DFT results

[r2SCAN+rVV10] BaSr3S4 (P4/mmm), temperature: 300 K: 50% quantile of the κL-weighted phonon frequency distribution = 50 1/cm, 90% quantile of the κL-weighted phonon frequency distribution = 119 1/cm
[r2SCAN+U+rVV10] TlFeBr3 (Pnma): constant-volume specific heat capacity at 298 K = 0.244 J/g·K
[r2SCAN+U and HSE06] LaMnF5 (C2/c): ion-clamped dielectric constant = 2.13, lattice contribution to the static dielectric constant = 7.00, refractive index = 1.46, birefringence δ = 0.019, R (below Eg) = 0.035, electronic polarizability = 7.92 Å³ per formula unit
[r2SCAN] cubic La2O3 (Ia-3), at 300 K: median mean free path (MFP) of heat-conducting phonons = 98 nm, median group velocity of heat-carrying phonons = 2.5 km s⁻¹, median heat-carrier lifetime = 29 ps
[r2SCAN] TmBi2O4Cl (P4/mmm) (remark: without LO-TO splitting): highest phonon wavenumber at q = 0 (without LO–TO splitting) = 562 1/cm
[r2SCAN+rVV10 and r2SCAN] Sn3WO6 (C2/c): phonon frequency ω of the mode with the highest Raman intensity = 893 1/cm, area fraction of the most intense Raman line in per cent = 22, absolute Raman scattering efficiency of the strongest line = 1500 ×10⁻⁹ per cm per sr, spectrally integrated Raman efficiency (all bands) = 6800 ×10⁻⁹ per cm per sr, average electronic contribution to the dielectric constant = 5.68
[r2SCAN+U] NiV2O6 (C2/m), at 300 K: lattice contribution to the thermal conductivity = 5.2 W m⁻¹ K⁻¹, isotopically pure κph = 5.2 W m⁻¹ K⁻¹, lattice thermal conductivity including grain-boundary scattering (100 nm grains) = 4.2 W m⁻¹ K⁻¹, lattice thermal diffusivity = 1.9 mm²/s, constant-volume heat capacity = 2.72 MJ/(m³ K), mode-heat-capacity-weighted average anharmonic linewidth as a percentage of frequency = 3.4
[r2SCAN] CaTi2F10 (C2): position of the strongest infrared absorption band = 596 1/cm, intensity of the strongest infrared line = 1187 km/mol, IR intensity summed over all modes = 5953 km/mol, maximum polar-mode LO frequency ωLO = 797 1/cm